{"compound": "Si2N2O", "space_group": "Cmc21", "system": "Al on Si's site next to O on N's site, charge -1, spin 1/2, about C1 symmetry, nucleus: Si with 1 O at 1.62 Å and 2 N at 1.74 to 1.75 Å, with the most spin", "method": "DD-PBE0 on HSE06 geometries", "remark": "this charge is never the stable one", "Voronoi spin population of the atom [electrons]": 0.625}
{"compound": "monolayer of MoS2, then modified (S replaced by Cl: 2.9 per nm²)", "system": "recoil ejection of Mo from the surface, kick along the outward normal to the Mo atom, which has 4 Mo-S and 2 Mo-Cl bonds to the surface and lies 1.90 Å below the highest atom, 1.40 nm² cell at 0 K", "method": "RPBE on r2SCAN geometries", "remark": "not checked against measurements", "E_removal (neutral Mo to infinite separation, unrelaxed) [eV]": 8.49}
{"compound": "a-In-Zn-O (cation ratio In:Zn = 1:1)", "system": "Zn atom (neighbours O at 1.85 and 1.94 Å; H at 1.58 Å; nearest metal Zn at 2.88 Å; 1.58 Å from the defect) at an O vacancy with one H 2.0 Å away (charge -1; as H on metal; the missing O was bonded to 1 In and 3 Zn; the metals nearest to the vacant site are In at 1.6 Å, Zn at 1.9 Å, Zn at 2.1 Å, Zn at 2.6 Å and Zn at 3.3 Å)", "method": "HSE06 ΔSCF on r2SCAN geometries", "remark": "not checked against measurements; a learned potential made the glass; it may ionize in a larger cell; metals trap two of the electrons, and in HSE06 such forms are almost never as stable as charge +1; without the cell's charged background, about 0.2 eV higher per unit of positive charge", "EB(Zn 2p) − ⟨EB(Zn 2p, defect-free film)⟩ [eV]": 0.58}
{"compound": "Ge–O bond cleavage by HF in the germanium silicate cluster model GeF3-OSi(OH)3 in aqueous solution", "system": "with 3 extra explicit water molecules and 1 M etchant, via an associative route", "method": "PBE0-D3(BJ)/SMD//B3LYP-D4", "remark": "this method missed its lab check", "free energy of the product complex with respect to the isolated reactants at 25 °C [kJ/mol]": -41.1}
{"compound": "m-hafnium oxide", "system": "W-on-Hf substitution complexed with a Si-on-Hf substitution, overall spin moment 1 μB when the defect charge is -1, 2 μB when it is -2, metastable arrangement when it is -1", "method": "HISS", "remark": "may be a broken-symmetry spin state; a lower electronic state was found; such values missed their lab check", "vertical optical ionization energy, electron to the conduction band, initial charge state -2 [eV]": 2.59}
{"compound": "one Fe atom on free-standing monolayer h-BN with a six-atom hole (one ring) whose 6 rim atoms each carry one H", "method": "RPBE on r2SCAN+rVV10 geometries", "remark": "not checked against measurements; assumes that the spin changes freely", "ΔE‡ for passage through the sheet, relative to the landing site [eV]": 0.37}
{"compound": "amorphous phase of In-Ga-Zn-O with 2:3:1 cation stoichiometry", "system": "O atom (neighbours Ga at 1.82 Å (which has 5 O), Ga at 1.86 Å (5 O), In at 2.07 Å (5 O); 3.01 Å from the defect) at an O vacancy (charge 0; the missing O was bonded to 1 In and 2 Ga; nearest metals Ga at 1.6 Å, Ga at 1.6 Å, In at 2.3 Å, Ga at 3.5 Å and Ga at 3.8 Å)", "method": "r2SCAN", "remark": "such values missed their lab check; a learned potential made the glass; the sign means little, as η is near 1", "oxygen-17 quadrupolar coupling C_Q [MHz]": 4.61, "electric field gradient asymmetry parameter": 0.90}
{"compound": "gallium vacancy near the interface of Si3N4 with the two polar faces of Al0.25Ga0.75N", "system": "depth 5.8 Å into Al0.25Ga0.75N from interface 1 (metal-face Al0.25Ga0.75N(0001)/Si3N4 interface), bonded to 4 N", "method": "HSE06", "remark": "one site in one model", "total spin magnetic moment (q = 0) [Bohr magnetons]": 3, "d_min(N–N) across the vacancy, q = 0 [angstrom]": 3.41, "max. Hirshfeld spin per atom (N, q = 0) [Bohr magnetons]": 0.66}
{"compound": "interstitial Ca atom in hydrogenated amorphous silicon containing 10 at.% hydrogen", "system": "EF = Eg/2 above the VBM", "method": "PBEsol on r2SCAN geometries", "remark": "not checked against measurements; a learned potential made the glass; no lower charge was tried", "thermodynamically stable charge state [e]": 0.00}
{"compound": "H-terminated Ge(111) (one H per surface Ge atom)", "system": "etch step (*Ge)SiF3 + HF(g) + H2O(g) → *GeH + H2O(g) + SiF4(g) (HF breaking the last Si-Ge back bond, with H2O as the proton's relay), lateral cell size: 1.25 nm²", "method": "RPBE//r2SCAN+rVV10", "remark": "not checked against measurements; other bonds change too", "reaction energy from separated reactants to separated products [eV]": -1.13, "reaction energy from separated reactants to adsorbed products [eV]": -1.03, "E_des (both gaseous products together) [eV]": -0.10}
{"compound": "V_O in a-Sn-Zn-O (Sn:Zn = 1:2)", "method": "DD-PBE0", "remark": "a learned potential made the glass; not checked against measurements; in r2SCAN it would probably ionise first at most sites; a larger cell would probably lower r2SCAN's barrier at most sites", "σ over sites of the lowest single-hop barrier for vacancy migration, charge 0 [eV]": 0.42}
{"compound": "ordered In0.125Al0.875N", "space_group": "Cm", "system": "Pd-on-In substitution, chemically ordered alloy", "method": "HSE06", "remark": "a charge may not be stable", "highest thermodynamically stable charge state [e]": 2, "lower limit of the stable charge states [e]": -3}
{"compound": "argutite (germanium dioxide)", "system": "Ni-on-Ge substitution, total magnetic moment 1 μB for q = -1 and 2 μB for q = -2", "method": "HSE06", "remark": "such energies were too low in their lab check", "vertical emission energy for radiative capture of an electron by the defect in charge state -1 [eV]": 0.48, "vertical optical ionization energy, electron to the conduction band, initial charge state -2 [eV]": 2.61, "vertical emission energy for recombination of a valence band hole with the defect in charge state -2 [eV]": 1.16, "vertical valence-band-to-defect transition energy, initial charge -1 [eV]": 3.29}
{"compound": "reaction AlH3(N(CH3)3)* → AlH3* + N(CH3)3* on Al/Sc-terminated Al3Sc(111) precovered with 5.2 I per nm²", "system": "periodic surface cell of 1.16 square nanometres", "method": "RPBE//rev-vdW-DF2", "remark": "the layer rearranges into a higher form than its reference, and a lower one may exist; no saddle was found on the path; the reactant is unbound in this method, so this means little", "energy barrier of the proposed pathway from the adsorbed reactant [eV]": 0.66}
{"compound": "amorphous phase of In-Ga-Zn-O with 10:1:1 cation stoichiometry", "system": "O atom (neighbours Ga at 1.88 Å (which has 4 O), Zn at 1.97 Å (4 O), In at 2.22 Å (5 O), In at 2.33 Å (5 O); 2.85 Å from the defect) at interstitial H (charge -1; as H on metal; nearest metals In at 1.8 Å, Zn at 2.7 Å, In at 2.9 Å, In at 3.3 Å and Ga at 3.3 Å)", "method": "r2SCAN", "remark": "not checked against measurements; a learned potential made the glass; the structure isn't a minimum in HSE06; usually not the lowest form at this charge; without the cell's charged background, about 0.2 eV higher per unit of positive charge; with the core hole its sign may differ", "initial-state O 1s core-level binding energy shift relative to the O average in the defect-free film [eV]": 0.45, "O 1s binding energy shift in the initial-state approximation, relative to the same atom without the defect [eV]": -0.54}
{"compound": "tantalum nitride", "space_group": "P-62m", "system": "W-on-Ta substitution, lowest-energy inequivalent site, rich limits bounded by the elemental phases or spontaneous vacancy formation, competing compounds not considered", "method": "RPBE on r2SCAN geometries", "remark": "not checked against measurements; may not be converged with the cell's size", "defect formation energy of dissolved W, Ta-rich chemical potentials, bulk W reference [eV]": 1.81, "defect formation energy of dissolved W, N-rich chemical potentials, bulk W reference [eV]": -0.15}
{"compound": "initially bare Pd(111), after adsorbing 15.3 O per nm²", "system": "removal of one surface atom as Pd(g), 0.79 nm² cell", "method": "rev-vdW-DF2//r2SCAN+rVV10", "remark": "not checked against measurements; a rebuilt layer, which a real surface needn't reach; an upper bound; its electronic state is in doubt; r2SCAN+rVV10's magnetism here may be an artefact", "E_rem, lowest value among the sites found, any ligands sourced from the surface [eV]": 4.26}
{"compound": "the reaction Ir(C2H4)2(acac)* → Ir(C2H4)(acac)* + C2H4* on Ir(111) precovered with 23.0 B per nm²", "system": "1.61 nm² cell, acac: acetylacetonate", "method": "r2SCAN+rVV10//rev-vdW-DF2", "remark": "the same calculation in rev-vdW-DF2 missed its lab check on clean surfaces' barriers; the layer has a lower arrangement that the search missed; the search may have missed a lower arrangement of the layer; DFT didn't follow the whole path; the clean surface's value is doubtful; it binds differently on the clean surface", "difference in gas-referenced transition-state energy between the covered and clean surfaces (covered − clean) [eV]": 0.84}
{"compound": "amorphous InGaZnO4 with 6.9 OH per nm²", "system": "reaction O-H* + InMe2(dmp) → O-InMe(dmp)* + CH4 (first ligand exchange; dmp = 3-dimethylaminopropyl), 1.16 nm² cell", "method": "transition-state theory on HSE06-D3(BJ)//r2SCAN+rVV10", "remark": "r2SCAN+rVV10 missed its lab check on barriers; one patch of a glass that a learned potential made", "log_10 k(100 °C) for barrier crossing by the adsorbed reactant (k in s⁻¹)": 1.4, "log_10 k(200 °C) for barrier crossing by the adsorbed reactant (k in s⁻¹)": 3.6, "log_10 k(300 °C) for barrier crossing by the adsorbed reactant (k in s⁻¹)": 5.1, "log_10 k(400 °C) for barrier crossing by the adsorbed reactant (k in s⁻¹)": 6.2}
{"compound": "bare Si0.5Ge0.5(100), with buckled dimers (p(2×2))", "system": "C atom (bonded to 2 C and N) of intact adsorbed aniline, coverage 0.82 per nm²", "method": "r2SCAN on r2SCAN+rVV10 geometries", "remark": "one random arrangement of the alloy", "ground-state Bader charge of C [e]": 0.10}
{"compound": "ordered Hf0.5Zr0.5O2", "space_group": "Pc", "system": "Y-on-Zr substitution complexed with an Al-on-Hf substitution, polar orthorhombic phase, Hf and Zr in alternate (001) planes, charge -1, spin 1/2, about C1 symmetry, nucleus: Y with 7 O at 2.13 to 2.45 Å, part of the defect, 2.45 Å from the atom with the most spin", "method": "PBEsol on HSE06 geometries", "remark": "this charge is never the stable one", "Voronoi spin population of the atom [electrons]": -0.003}
{"compound": "bare GaP(110)", "system": "etch step *PH2 + *PH → *P + PH3(g) (PH3 forming from PH2 and a neighbouring PH; once the site has reacted with 3 HCl), 1.25 nm² cell", "method": "r2SCAN+rVV10", "remark": "not checked against measurements; the initial surface may have a lower form; the product's form varies between like surfaces", "reverse barrier from the adsorbed products [eV]": 0.61}
{"compound": "Si2H6 adsorbed on the silicon-terminated (112) face of tetragonal MoSi2 already covered with 14.5 fluorine atoms per square nanometer", "system": "periodic surface cell of 1.24 square nanometres", "method": "optB88-vdW//rev-vdW-DF2", "remark": "the same calculation in rev-vdW-DF2 missed its lab check on clean surfaces; the surface itself rearranges; the layer rearranges into a lower form than its reference; may include a further rebuilding of the surface", "adsorption energy (negative values indicate binding) [eV]": -0.62, "adsorption energy difference from the bare surface (positive if weaker) [eV]": -0.16}
{"compound": "gas-phase dissociative electron attachment e⁻ + Te(NEtMe)2 → Te(NEtMe)⁻ + NEtMe", "method": "B2GP-PLYP-D3(BJ)//ωB97X-D3(BJ)", "remark": "not checked against measurements", "thermochemical threshold Eth(0 K) [eV]": 0.15}
{"compound": "diamond cubic silicon", "system": "substitutional W impurity, charge -1, spin 1/2, about D2d symmetry, nucleus: Si with 4 Si at 2.35 to 2.36 Å, 4.52 Å from the atom with the most spin, mean of 8 alike", "method": "r2SCAN on HSE06 geometries", "Voronoi spin population of the atom [electrons]": 0.000}
{"compound": "amorphous Ga2O3 (a-Ga2O3)", "system": "O atom (bonded to 3 Ga; 2.69 Å from the defect) (the higher in coupling of 2 such) at an O vacancy (charge +2; the missing O was bonded to 3 Ga; nearest metals Ga at 1.9 Å, Ga at 2.4 Å, Ga at 2.7 Å, Ga at 3.0 Å and Ga at 3.2 Å)", "method": "r2SCAN", "remark": "such values missed their lab check; a learned potential made the glass", "oxygen-17 quadrupolar coupling C_Q [MHz]": 6.29, "electric field gradient asymmetry parameter": 0.42}
{"compound": "amorphous phase of In-Ga-Zn-O with 2:1:3 cation stoichiometry", "system": "In atom (bonded to 5 O; 3.56 Å from the defect) at an O vacancy with two H 3.6 and 3.9 Å away (charge +2; as one H on metal and a hydroxyl; the missing O was bonded to 1 In and 3 Zn; the metals nearest to the vacant site are Zn at 1.7 Å, Zn at 2.2 Å, Zn at 2.2 Å, In at 2.5 Å and Zn at 3.0 Å)", "method": "r2SCAN", "remark": "such values missed their lab check, which had only other elements; a learned potential made the glass", "¹¹⁵In quadrupolar coupling constant C_Q [MHz]": 178, "electric field gradient asymmetry parameter": 0.57}
{"compound": "elementary step SiH2I2* → SiHI2* + H* on the Si termination of NbSi2(10-12) at 6.5 nm⁻² Br precoverage", "system": "periodic surface cell of 1.53 square nanometres", "method": "harmonic transition-state theory on optB88-vdW//rev-vdW-DF2", "remark": "the same calculation in rev-vdW-DF2 missed its lab check on clean surfaces' barriers; the surface itself rearranges; the layer rearranges into a higher form than its reference, and a lower one may exist; the barrier may be far too high, as the top wasn't joined to the reactant; no saddle, as the path falls straight to the products", "log10(k1/s⁻¹), forward step, T = 200 °C": -1.1, "log10(k1/s⁻¹), forward step, T = 300 °C": 1.2, "log10(k1/s⁻¹), forward step, T = 400 °C": 2.9, "lg(k_rev/s⁻¹) at 300 °C, site-normalised, unit coverages": 4.7, "log₁₀ of the reaction probability per gas-surface collision at 300 °C, without blocking by the layer": -10.9}
{"compound": "reaction Co(iPr-dad)2* → Co(CH3CH(CH3)NCHCNCH(CH3)CH3)(iPr-dad)* + H* on Co/Si-terminated CoSi(100) precovered with 5.1 Cl per nm²", "system": "1.56 nm² cell, iPr-dad: 1,4-diisopropyl-1,4-diazabutadiene", "method": "harmonic transition-state theory on RPBE//rev-vdW-DF2", "remark": "the barrier may be far too high, as the path may not begin at the reactant's lowest pose; may be too fast, as any rise to the separated fragments isn't counted; the reactant is unbound in this method, so this means little", "log10(k1/s⁻¹), forward step, T = 200 °C": -3.1, "log10(k1/s⁻¹), forward step, T = 300 °C": -0.4, "log10(k1/s⁻¹), forward step, T = 400 °C": 1.6}
{"compound": "2H-tungsten diselenide", "space_group": "P63/mmc", "system": "interstitial H atom complexed with a Cl-on-Se substitution, 2H polytype, at the measured lattice, charge 0, Cs symmetry, local vibrational mode: the highest of 3, mainly a stretch of W-H", "method": "RPBE", "harmonic wavenumber [cm^-1]": 2299}
{"compound": "rutile TiO2 with 1 Ti replaced by B and 1 interstitial hydrogen in a supercell of 16 formula units", "system": "most favorable arrangement found, P1 symmetry, no external stress", "method": "r2SCAN+rVV10", "remark": "not checked against measurements; the rutile cell can't hold a distortion that may lower it", "O weight at the valence band maximum (VBM)": 0.97, "Ti weight at the conduction band minimum (CBM)": 0.95, "O weight at the conduction band minimum (CBM)": 0.05}
{"compound": "N(CH3)3-covered Al/Ru-terminated RuAl(110)", "system": "periodic surface cell of 1.01 square nanometres", "method": "RPBE//rev-vdW-DF2", "remark": "not checked against measurements; at best metastable in rev-vdW-DF2", "integral adsorption energy per adsorbate at 3.0 nm⁻² (negative if bound) [eV]": 0.42, "integral adsorption energy per adsorbate at 3.9 nm⁻² (negative if bound) [eV]": 0.86}